Simulation summary

At the DFT-HSE06 level, TiV₂MoO₁₀ [P2₁] shows a theoretical direct band gap of 3.19 eV.
At the DFT-HSE06 level, Be₄TiN₄ [P2/c] shows a theoretical direct band gap of 2.81 eV.
According to DFT-HSE06, PbZn₁₁S₁₂ [C2] has a theoretical direct band gap of 2.89 eV.
At the DFT-HSE06 level, Ca2CrO4 [Pbam] shows a theoretical direct band gap of 2.23 eV, a crystallographic density D_x of 3.98 g/cm^3 and an energy relative to the most stable decomposition products of 79 meV/atom.